Computed values

DFT-r2SCAN gives Ir2Pd4Ge [P4/mmm, #123] a B0 of 206 GPa.